Simulation summary

PbHfO3/La0.5Bi0.5Al0.25Lu0.75O3 on PbHfO3(001) / a dielectric-dependent hybrid+SOC / band offset VBM(first layer) − VBM(second layer) 0.077 eV
Ga0.0625In0.9375Sb/Ga0.625In0.375Sb grown on In0.6875Al0.3125Sb(110) / HSE06+SOC (remark: a layer has next to no gap) / band offset VBM(first layer) − VBM(second layer) -0.008 eV / calculated band gap Eg of the first layer 0.116 eV
Sn0.09375Si0.90625/Ge0.75Si0.25 grown on Ge0.75Si0.25(001) / HSE06+SOC (remark: the electron barrier from the first layer into the second missed its lab check) / band offset VBM(first layer) − VBM(second layer) -0.335 eV / calculated band gap Eg of the first layer 0.804 eV
Sn0.09375Si0.90625/Ge0.5Si0.5 grown on Si(001) / HSE06+SOC (remark: the electron barrier from the first layer into the second missed its lab check) / band offset VBM(first layer) − VBM(second layer) -0.188 eV
Ga0.8125In0.1875N/GaN grown on GaN(0001) / HSE06+SOC (remark: this method failed a lab check: barrier for holes) / band offset VBM(first layer) − VBM(second layer) 0.195 eV
GaN/Al0.625In0.375N grown on ZnO(0001) / HSE06+SOC (remark: this method failed a lab check: barrier for holes) / band offset VBM(first layer) − VBM(second layer) 0.190 eV
In0.6875Ga0.3125As0.875Sb0.125/Al0.25Ga0.75Sb on InAs(001) / HSE06+SOC / band offset VBM(first layer) − VBM(second layer) -0.318 eV / calculated band gap Eg of the first layer 0.161 eV
Sn0.09375Si0.90625/Ge0.375Si0.625 grown on Si(001) / HSE06+SOC (remark: the electron barrier from the first layer into the second missed its lab check) / band offset VBM(first layer) − VBM(second layer) -0.062 eV
Al0.875In0.125N/In0.25Al0.625Ga0.125N grown on GaN(0001) / HSE06+SOC (remark: this method failed a lab check: barrier for holes) / band offset VBM(first layer) − VBM(second layer) -0.220 eV
Ga0.25Al0.75N/In0.3125Al0.4375Ga0.25N grown on GaN(0001) / HSE06+SOC (remark: this method failed a lab check: barrier for holes) / band offset VBM(first layer) − VBM(second layer) -0.421 eV
In0.125Al0.6875Ga0.1875N/Al0.8125Ga0.1875N on AlN(10−10) / HSE06+SOC (remark: this method failed a lab check: barrier for holes) / band offset VBM(first layer) − VBM(second layer) 0.317 eV
Ga0.5Al0.5N/In0.125Al0.125Ga0.75N grown on GaN(0001) / HSE06+SOC (remark: this method failed a lab check: barrier for holes) / band offset VBM(first layer) − VBM(second layer) -0.334 eV
BaTi0.5Zr0.5O3/LaLu0.25Sc0.75O3 grown on BaSnO3(001) / a dielectric-dependent hybrid+SOC (remark: the hole barrier from the first layer into the second missed its lab check) / band offset VBM(first layer) − VBM(second layer) -0.022 eV
Al0.875In0.125N/Al0.6875In0.3125N grown on Mg0.0625Zn0.9375O(0001) / HSE06+SOC (remark: this method failed a lab check: barrier for holes) / band offset VBM(first layer) − VBM(second layer) -0.118 eV
AlSb0.8125As0.1875/InSb0.3125As0.6875 grown on GaSb(001) / HSE06+SOC / band offset VBM(first layer) − VBM(second layer) -0.210 eV / calculated band gap Eg of the second layer 0.097 eV
Ga0.875In0.125N/GaN grown on GaN(10−10) / HSE06+SOC (remark: this method failed a lab check: barrier for holes) / band offset VBM(first layer) − VBM(second layer) 0.130 eV